| Formula | Space group | System | Theory | Remark | Result |
|---|---|---|---|---|---|
| CaHfSiO5 | C2/c | electrons | HSE06 + SOC | - | peak relaxation-time-normalized power factor at 300 K with S at least 100 μV K⁻¹ in absolute value 3.8 ×10¹⁰ W/(m K² s) |
| ScNi$_{2}$Si$_{2}$ | I4/mmm | - | r2SCAN | - | T$_{c}$ (μ* = 0.10) 0.42 K; T$_{c}$ (μ* = 0.16) 0.00 K |
| NaCu$_{2}$(SeO$_{4}$)$_{2}$(OH)$_{2}$ | C2/m | - | r2SCAN | - | u$_{rms}$(Na) along a at 298 K 0.194 Å; Na rms displacement from equilibrium along b, ⟨u_b²⟩^(1/2), at 298 K 0.149 Å; rms displacement of Na along c at 298 K 0.174 Å; u$_{rms}$(Cu) along a at 298 K 0.101 Å; Cu rms displacement from equilibrium along b, ⟨u_b²⟩^(1/2), at 298 K 0.089 Å; rms displacement of Cu along c at 298 K 0.117 Å |
| BaLaCuTeS$_{2}$ | Cmcm | n-type carriers | r2SCAN + SOC | - | thermoelectric power at 600 K and a carrier density of 1e+18 cm⁻³ -560 uV/K; thermoelectric power at 600 K and a carrier density of 1e+19 cm⁻³ -363 uV/K; thermoelectric power at 600 K and a carrier density of 1e+20 cm⁻³ -176 uV/K; thermoelectric power at 600 K and a carrier density of 1e+21 cm⁻³ -48 uV/K |
| AcBrClF | R3m | - | r2SCAN+rVV10 | - | c$_{v}$ at 298 K 0.260 J/g·K |
| La$_{2}$HfN$_{2}$Se$_{2}$ | I4/mmm | n-type carriers | HSE06 + SOC | - | max. power factor/τ (T = 300 K) 8.0 ×10¹⁰ W/(m K² s); max. power factor/τ (T = 600 K) 19 ×10¹⁰ W/(m K² s); max. power factor/τ (T = 900 K) 31 ×10¹⁰ W/(m K² s) |
| CaSn(SO$_{4}$)$_{3}$ | R3c | - | r2SCAN | signs depend on the cell's orientation | second harmonic generation (SHG) coefficient d$_{33}$ 1.00 pm/V; second harmonic generation (SHG) coefficient d$_{22}$ 0.23 pm/V; second harmonic generation (SHG) coefficient d$_{31}$ 0.17 pm/V |
| KLiSi$_{2}$O$_{5}$ | P2$_{1}$ | - | r2SCAN | - | E$_{hull}$ 0.0 meV per atom; atomisation energy per atom 5.69 eV/atom; ρ 2.57 g/cm3 |
| Au$_{4}$SnP$_{10}$ | R3m | free holes | HSE06 + SOC | - | max. power factor/τ (T = 300 K) 2.5 ×10¹⁰ W/(m K² s); max. power factor/τ (T = 600 K) 6.9 ×10¹⁰ W/(m K² s); max. power factor/τ (T = 900 K) 13 ×10¹⁰ W/(m K² s) |
| Y4N2Te2S | C2/m | - | r2SCAN | - | F$_{vib}$(50 K) 41 meV per atom; F$_{vib}$(100 K) 37 meV per atom; F$_{vib}$(200 K) 20 meV per atom; F$_{vib}$(298 K) -7 meV per atom; F$_{vib}$(600 K) -131 meV per atom; F$_{vib}$(1000 K) -353 meV per atom |
| Ba$_{4}$GaTaO$_{8}$ | Cmmm | - | r2SCAN | - | frequency of the highest polar LO mode 621 cm-1 |
| CaNi2O3(O2) | Pmmn | at 300 K | r2SCAN+U | - | median group speed of heat-carrying modes in the direction of best heat conduction 3.3 km s⁻¹; median heat-carrier lifetime in the most thermally conductive direction 24 ps |
| ZnBeGe$_{2}$N$_{4}$ | I$\bar{4}$ | - | r2SCAN | - | theoretical direct band gap 2.91 eV |
| BaSb | P-6m2 | - | r2SCAN+rVV10 | - | average on-site force constant of Ba 61 N/m; average on-site force constant of Sb 66 N/m |
| Bi$_{3}$TeO$_{7}$ | C222$_{1}$ | - | r2SCAN | - | Fermi-level density of states g(E$_{F}$) in the presence of SOC 0.14 per eV per atom |
| NiCoGeO4 | Imma | at 600 K | r2SCAN+U | - | phononic part of the thermal conductivity for heat flow along the crystallographic a axis 13 W/mK; LTC along the b-axis 13 W/mK; lattice part of the thermal conductivity along c 13 W/mK |